Computed values

HSE06 hybrid DFT run on MnNiGe (Pnma), (001) surface, 14.0 Å film finished: work function = 4.43 eV